DFT results

DFT (PBE) predicts that Si3GeSn2 (space group Imm2) has a V/N of 26.0 Å³/atom. Experimentally, Au (Fm-3m) has a shear modulus of 27 GPa (fcc), a Young's modulus of 78 GPa (fcc), a C11 of 191 GPa (cubic, 298 K), a C12 of 157 GPa (fcc, single crystal, 298 K) and a C44 of 42 GPa (fcc). DFT-LDA predicts that fcc Au has a N(E) within ~0.4 eV of E_F of 0.301 states/eV per atom, a Voigt–Reuss–Hill shear modulus of 25.53 GPa, a Young's modulus (Voigt–Reuss–Hill average) of 73.36 GPa, a second-order elastic constant C11 of 212.9 GPa, a second-order elastic constant C12 of 184.1 GPa and a second-order elastic constant C44 of 37.43 GPa. r2SCAN meta-GGA gives F substituting for O (next to 1 W) in WO3 (space group P-421m) (1 in 24) a substitution energy E_sub of -0.79 eV. DFT (PBEsol) gives a neutral vacancy on the As sublattice (site 1 of 3) in orthorhombic In₃Ga₃PAs₅ (space group Pmm2, #25) (24-atom cell) (remark: doubtful: the moment doesn't fit the electron count, so bands are partly filled on this k-mesh) a calculated HOMO-LUMO gap of 0.000 eV. DFT (PBEsol) predicts that a neutral H interstitial in WC-type NbN (space group P-6m2) (under -0.8% of biaxial strain in the (0001) plane, 36-atom cell) has a N(E) within ~0.4 eV of E_F of 0.093 states/eV per atom. revPBE predicts that tetragonal YPtZn (space group I4mm, #107) (remark: doubtful: it includes the strain energy of another functional's geometry) has an E_form of -0.73 eV atom⁻¹. Experiment gives PbSe (Fm-3m) a band gap of 0.26 eV (halite, 298 K). PBE0 gives rock-salt PbSe a calculated bandgap energy of 1.29 eV. DFT (PBEsol) predicts that cubic ordered PbTe₀.₂₅S₀.₇₅ (space group Pm3̄m, #221) has a density of 7.867 g/cc, a mean nearest-neighbour distance of 3.028 Å, a unit cell dimension a of 6.057 Å, an average distance from Te to its 6 nearest neighbors of 3.028 Å and an average distance from S to its 6 nearest neighbors of 3.028 Å.